According to DFT-PBEsol, Ni<sub>2</sub>ZnO<sub>4</sub> (Imma) (uniaxial strain ε = -2.25% along [100]) has a calculated band-gap energy of 0.0 eV.
At the DFT-PBE level, palladium(II) selenide (PdSe) (P4<sub>2</sub>/m) (-1.5% biaxial strain parallel to (001)) shows a lattice strain perpendicular to the (001) planes of 1.560 %.
At the DFT-PBE level, Al<sub>2</sub>Ga<sub>4</sub>P<sub>3</sub>As<sub>3</sub> (P3m1) shows a volumetric mass density of 4.050 g/cm³, an average nearest-neighbor distance ⟨d<sub>NN</sub>⟩ of 2.421 Å, an a-axis lattice constant of 3.964 Å, a c-axis length of 19.60 Å and a mean bond length between the Ga site and its 4 nearest neighbours of 2.437 Å.
According to DFT-r2SCAN, SnTi<sub>3</sub>Y<sub>4</sub>O<sub>14</sub> (R-3m) ([1-100]–[11-20] shear strain: +4.5%) has an average nearest-neighbor distance ⟨d<sub>NN</sub>⟩ of 2.024 Å, a shortest bond length from Sn to its first coordination sphere of 2.027 Å and a first-shell Sn bond distance (max.) of 2.071 Å.
At the CHGNet 0.3.0 (machine-learned potential) level, HfCoLa<sub>2</sub>O<sub>6</sub> (Fm-3m) (remark: not the ground state) shows an average volume per atom of 13 Å³ per atom.
According to GLLB-SC, Sn<sub>3</sub>HfO<sub>8</sub> (C2/m) has an electron effective mass m* of 0.32 m_e.
According to PBE+D3(BJ), PtSe2 (P-3m1) (on the lattice of PtS2) has an average nearest-neighbor distance ⟨d<sub>NN</sub>⟩ of 2.465 Å and a mean bond length between the Se site and its 3 nearest neighbours of 2.465 Å.
At the HSE06@PBE level, ZnSr<sub>2</sub>N<sub>2</sub> (I4/mmm) (+1% biaxial strain parallel to (100)) shows a calculated band-gap energy of 1.7 eV.